{"formula": "(110) Rb2KCoH6 surface", "sg": "Fm-3m", "case": "8.8 Å slab", "xc": "hybrid DFT (HSE06)", "calculated smallest direct gap [eV]": 2.912}
{"formula": "Y4Pd12PS15", "sg": "R32", "xc": "optB88-vdW", "density of states within about 0.4 eV of the Fermi level [states/eV per atom]": 0.271}
{"formula": "cubic CsCdCl3", "sg": "Pm-3m", "case": "neutral H interstitial, 35-atom cell, from the pure elements", "xc": "hybrid DFT (HSE06)", "remark": "doubtful: it includes the strain energy of another functional's geometry", "formation energy [eV]": 2.16}
{"formula": "MgZrRhIn", "sg": "F-43m", "case": "Sc incorporated on the Zr sublattice, 1 out of 16", "xc": "DFT-PBEsol", "substitution energy [eV]": 0.13}
{"formula": "Ti4MoC5", "sg": "R-3m", "case": "Si incorporated on the C sublattice (site 1 of 3), 1 out of 20", "xc": "DFT (r2SCAN)", "substitution energy [eV]": 3.78}
{"formula": "Ti8C3P2N3", "sg": "P-3m1", "case": "As substituting for P, 12.5% As", "xc": "DFT-PBEsol", "density of states within about 0.4 eV of the Fermi level [states/eV per atom]": 0.348}
{"formula": "HfTiGe2O8", "sg": "Imm2", "xc": "hybrid DFT (HSE06)", "calculated widest gap near the Fermi level [eV]": 3.410, "calculated gap between filled and empty levels [eV]": 3.410}
{"formula": "Mn7P4", "sg": "P-6m2", "case": "neutral C interstitial, 33-atom cell, P-rich", "xc": "DFT-PBEsol", "formation energy [eV]": 1.64}